When an O atom (bonded to 2 In and 2 Zn; to 2 In and 1 Zn without the defect; 2.93 Å from the defect) at an O vacancy (charge +2; the missing O was bonded to 2 Ga and 1 Zn; nearest metals Ga at 2.1 Å, Zn at 2.2 Å, Ga at 2.6 Å, Zn at 3.0 Å and In at 3.2 Å) in non-crystalline InGaZnO4 is calculated with r2SCAN (remark: not checked against measurements; a learned potential made the glass; without the cell's charged background, about 0.2 eV higher per unit of positive charge; with the core hole its sign may differ), the initial-state O 1s core-level binding energy shift relative to the O average in the defect-free film is 0.06 eV and the defect-induced initial-state shift in the O 1s binding energy of the same atom is 0.51 eV.